Computed values

We ran RS-DDH on C7H4Br2Se (P21/m) and found that its theoretical electronic band gap is 2.24 eV.